{"formula": "trigonal Tb4O3Cl6", "sg": "P-31m", "case": "temperature: 300", "xc": "Boltzmann equation in r²SCAN+rVV10", "directionally averaged lattice thermal conductivity κ_L at 300 K from the r2SCAN phonon BTE [W/m·K]": 3.62, "minimum principal component of κ_ph(300 K) from the BTE at the r²SCAN level [W/m·K]": 0.37, "r2SCAN+rVV10 anisotropy ratio (max/min) of the lattice thermal conductivity at 300 K": 14.0, "mean fractional phonon linewidth ⟨Γ/ω⟩ at T = 300 K from vdW-corrected r²SCAN [%]": 2.6, "coherence fraction κ_C/(κ_P + κ_C) at 300 K from r2SCAN BTE calculations [%]": 10}
{"formula": "CeNiPb", "sg": "F-43m", "case": "temperature: 300", "xc": "Boltzmann equation in r²SCAN", "directionally averaged lattice thermal conductivity κ_L at 300 K from the r2SCAN phonon BTE [W/m·K]": 7.31}
{"formula": "BaCuScS3", "sg": "Cmcm", "case": "temperature: 300", "xc": "Boltzmann equation in r²SCAN+rVV10", "directionally averaged lattice thermal conductivity κ_L at 300 K from the r2SCAN phonon BTE [W/m·K]": 3.80, "coherence fraction κ_C/(κ_P + κ_C) at 300 K from r2SCAN BTE calculations [%]": 5}
{"formula": "hexagonal CaSrAs2", "sg": "P-62m", "xc": "Boltzmann equation in r²SCAN+rVV10", "directionally averaged lattice thermal conductivity κ_L at 300 K from the r2SCAN phonon BTE [W/m·K]": 4.19, "minimum principal component of κ_ph(300 K) from the BTE at the r²SCAN level [W/m·K]": 4.18, "coherence fraction κ_C/(κ_P + κ_C) at 300 K from r2SCAN BTE calculations [%]": 4, "mean relative phonon linewidth at 300 K (BTE, r2SCAN) [%]": 1.6, "highest-to-lowest directional ratio of lattice thermal conductivity κ_l at 300 K obtained by solving the BTE with r2SCAN force constants": 1.01, "lattice thermal conductivity at 300 K for a grain size of 50 nm (dispersion-corrected r2SCAN) [W/m·K]": 2.2}
{"formula": "MgAl2As2Se4", "sg": "P-3m1", "case": "temperature: 300", "xc": "Boltzmann equation in r²SCAN+rVV10", "directionally averaged lattice thermal conductivity κ_L at 300 K from the r2SCAN phonon BTE [W/m·K]": 13.08, "minimum principal component of κ_ph(300 K) from the BTE at the r²SCAN level [W/m·K]": 0.67, "r2SCAN+rVV10 anisotropy ratio (max/min) of the lattice thermal conductivity at 300 K": 28.9, "mean fractional phonon linewidth ⟨Γ/ω⟩ at T = 300 K from vdW-corrected r²SCAN [%]": 0.8, "coherence fraction κ_C/(κ_P + κ_C) at 300 K from r2SCAN BTE calculations [%]": 1}
{"formula": "orthorhombic PdBaO2", "sg": "Cmcm", "xc": "Boltzmann equation in r²SCAN", "directionally averaged lattice thermal conductivity κ_L at 300 K from the r2SCAN phonon BTE [W/m·K]": 7.12}
{"formula": "orthorhombic CuY2RbS4", "sg": "Cmcm", "xc": "Boltzmann equation in r²SCAN", "directionally averaged lattice thermal conductivity κ_L at 300 K from the r2SCAN phonon BTE [W/m·K]": 3.19}
{"formula": "hexagonal yttrium oxysulfide", "case": "temperature: 300, grain: 20", "xc": "Boltzmann equation in r²SCAN", "directionally averaged lattice thermal conductivity κ_L at 300 K from the r2SCAN phonon BTE [W/m·K]": 15.88, "minimum principal component of κ_ph(300 K) from the BTE at the r²SCAN level [W/m·K]": 12.57, "highest-to-lowest directional ratio of lattice thermal conductivity κ_l at 300 K obtained by solving the BTE with r2SCAN force constants": 1.40, "mean relative phonon linewidth at 300 K (BTE, r2SCAN) [%]": 1.1, "coherence fraction κ_C/(κ_P + κ_C) at 300 K from r2SCAN BTE calculations [%]": 1, "κ_L (r2SCAN, T = 300 K, grain size 20 nm) [W/m·K]": 5.2}
{"formula": "β-vanadyl phosphate", "case": "temperature: 300", "xc": "Boltzmann equation in r²SCAN", "directionally averaged lattice thermal conductivity κ_L at 300 K from the r2SCAN phonon BTE [W/m·K]": 4.55, "lowest directional κ_L at 300 K (r2SCAN) [W/m·K]": 1.79, "κ_L,max/κ_L,min (r2SCAN, 300 K)": 3.7, "mean phonon Γ/ω (r2SCAN, 300 K) [%]": 1.9, "coherence fraction κ_C/(κ_P + κ_C) at 300 K from r2SCAN BTE calculations [%]": 12}
{"formula": "monoclinic Zn10Cs2P3Br13", "sg": "Cm", "case": "temperature: 300", "xc": "Boltzmann equation in r²SCAN+rVV10", "directionally averaged lattice thermal conductivity κ_L at 300 K from the r2SCAN phonon BTE [W/m·K]": 0.31, "minimum principal component of κ_ph(300 K) from the BTE at the r²SCAN level [W/m·K]": 0.29, "highest-to-lowest directional ratio of lattice thermal conductivity κ_l at 300 K obtained by solving the BTE with r2SCAN force constants": 1.12, "mean fractional phonon linewidth ⟨Γ/ω⟩ at T = 300 K from vdW-corrected r²SCAN [%]": 5.9, "relative coherence contribution to the lattice thermal conductivity at 300 K (dispersion-corrected r2SCAN) [%]": 53}
{"formula": "orthorhombic InLiK2As2", "sg": "Cmce", "case": "temperature: 300", "xc": "Boltzmann equation in r²SCAN", "directionally averaged lattice thermal conductivity κ_L at 300 K from the r2SCAN phonon BTE [W/m·K]": 1.75, "minimum principal component of κ_ph(300 K) from the BTE at the r²SCAN level [W/m·K]": 0.98, "highest-to-lowest directional ratio of lattice thermal conductivity κ_l at 300 K obtained by solving the BTE with r2SCAN force constants": 2.20, "mean phonon Γ/ω (r2SCAN, 300 K) [%]": 1.8, "r2SCAN coherence fraction κ_C/(κ_P + κ_C) at 300 K [%]": 9}
{"formula": "tetragonal CdBaAsF", "sg": "P4/nmm", "case": "temperature: 300", "xc": "Boltzmann equation in r²SCAN+rVV10", "directionally averaged lattice thermal conductivity κ_L at 300 K from the r2SCAN phonon BTE [W/m·K]": 3.59}
{"formula": "orthorhombic TaO2Br (tantalum dioxybromide)", "sg": "Cmcm", "xc": "Boltzmann equation in r²SCAN+rVV10", "directionally averaged lattice thermal conductivity κ_L at 300 K from the r2SCAN phonon BTE [W/m·K]": 7.94, "minimum principal component of κ_ph(300 K) from the BTE at the r²SCAN level [W/m·K]": 1.07, "coherence fraction κ_C/(κ_P + κ_C) at 300 K from r2SCAN BTE calculations [%]": 3, "mean fractional phonon linewidth ⟨Γ/ω⟩ at T = 300 K from vdW-corrected r²SCAN [%]": 2.9, "r2SCAN+rVV10 anisotropy ratio (max/min) of the lattice thermal conductivity at 300 K": 10.8}
{"formula": "alpha-aluminum fluoride", "sg": "R-3c", "xc": "Boltzmann equation in r²SCAN", "directionally averaged lattice thermal conductivity κ_L at 300 K from the r2SCAN phonon BTE [W/m·K]": 20.63, "experiment": "AlF3 (phase not stated): thermal conductivity 0.31 W/(m K) (cross-plane, 0.194-0.544 um film on sapphire)"}
{"formula": "monoclinic Pt2MgCaO6", "sg": "C2/m", "case": "temperature: 300", "xc": "Boltzmann equation in r²SCAN", "directionally averaged lattice thermal conductivity κ_L at 300 K from the r2SCAN phonon BTE [W/m·K]": 17.21, "coherence fraction κ_C/(κ_P + κ_C) at 300 K from r2SCAN BTE calculations [%]": 1}
{"formula": "trigonal ScZn2KS4", "sg": "P-3m1", "case": "temperature: 300", "xc": "Boltzmann equation in r²SCAN", "directionally averaged lattice thermal conductivity κ_L at 300 K from the r2SCAN phonon BTE [W/m·K]": 6.42}
{"formula": "monoclinic RaB2S4", "sg": "C2/c", "case": "temperature: 300", "xc": "Boltzmann equation in r²SCAN+rVV10", "directionally averaged lattice thermal conductivity κ_L at 300 K from the r2SCAN phonon BTE [W/m·K]": 5.82}
{"formula": "tetragonal BaAl2S4 (barium thioaluminate)", "sg": "I422", "case": "temperature: 300", "xc": "Boltzmann equation in r²SCAN", "directionally averaged lattice thermal conductivity κ_L at 300 K from the r2SCAN phonon BTE [W/m·K]": 4.65, "lowest directional κ_L at 300 K (r2SCAN) [W/m·K]": 2.13, "κ_L,max/κ_L,min (r2SCAN, 300 K)": 4.5, "mean phonon Γ/ω (r2SCAN, 300 K) [%]": 1.7, "coherence fraction κ_C/(κ_P + κ_C) at 300 K from r2SCAN BTE calculations [%]": 3}
{"formula": "trigonal PtGe2O6", "sg": "P-31m", "case": "temperature: 300, grain: 20", "xc": "Boltzmann equation in r²SCAN", "directionally averaged lattice thermal conductivity κ_L at 300 K from the r2SCAN phonon BTE [W/m·K]": 49.61, "κ_L (r2SCAN, T = 300 K, grain size 20 nm) [W/m·K]": 10.8}
{"formula": "Au3TaTe4", "sg": "P-43m", "case": "temperature: 300", "xc": "Boltzmann equation in r²SCAN", "directionally averaged lattice thermal conductivity κ_L at 300 K from the r2SCAN phonon BTE [W/m·K]": 1.70, "minimum principal component of κ_ph(300 K) from the BTE at the r²SCAN level [W/m·K]": 1.70, "highest-to-lowest directional ratio of lattice thermal conductivity κ_l at 300 K obtained by solving the BTE with r2SCAN force constants": 1.00, "mean relative phonon linewidth at 300 K (BTE, r2SCAN) [%]": 3.6, "coherence fraction κ_C/(κ_P + κ_C) at 300 K from r2SCAN BTE calculations [%]": 3}
{"formula": "tetragonal TiCu2Tl2S4", "sg": "P4_2/mcm", "case": "temperature: 300", "xc": "Boltzmann equation in r²SCAN", "directionally averaged lattice thermal conductivity κ_L at 300 K from the r2SCAN phonon BTE [W/m·K]": 0.76}
{"formula": "tetragonal NdOBr (neodymium oxybromide)", "sg": "P4/nmm", "case": "temperature: 300", "xc": "Boltzmann equation in r²SCAN+rVV10", "directionally averaged lattice thermal conductivity κ_L at 300 K from the r2SCAN phonon BTE [W/m·K]": 5.86, "minimum principal component of κ_ph(300 K) from the BTE at the r²SCAN level [W/m·K]": 2.00, "r2SCAN+rVV10 anisotropy ratio (max/min) of the lattice thermal conductivity at 300 K": 3.9, "mean fractional phonon linewidth ⟨Γ/ω⟩ at T = 300 K from vdW-corrected r²SCAN [%]": 1.3, "coherence fraction κ_C/(κ_P + κ_C) at 300 K from r2SCAN BTE calculations [%]": 2}
{"formula": "RbPdTlAs2", "sg": "Cmcm", "case": "temperature: 300", "xc": "Boltzmann equation in r²SCAN+rVV10", "directionally averaged lattice thermal conductivity κ_L at 300 K from the r2SCAN phonon BTE [W/m·K]": 0.41, "minimum principal component of κ_ph(300 K) from the BTE at the r²SCAN level [W/m·K]": 0.35, "highest-to-lowest directional ratio of lattice thermal conductivity κ_l at 300 K obtained by solving the BTE with r2SCAN force constants": 1.49}
{"formula": "orthorhombic TiGeO4", "sg": "Pmmm", "case": "temperature: 300, grain: 20", "xc": "Boltzmann equation in r²SCAN", "directionally averaged lattice thermal conductivity κ_L at 300 K from the r2SCAN phonon BTE [W/m·K]": 11.66, "minimum principal component of κ_ph(300 K) from the BTE at the r²SCAN level [W/m·K]": 7.59, "highest-to-lowest directional ratio of lattice thermal conductivity κ_l at 300 K obtained by solving the BTE with r2SCAN force constants": 2.49, "mean relative phonon linewidth at 300 K (BTE, r2SCAN) [%]": 2.9, "coherence fraction κ_C/(κ_P + κ_C) at 300 K from r2SCAN BTE calculations [%]": 6, "κ_L (r2SCAN, T = 300 K, grain size 20 nm) [W/m·K]": 6.5}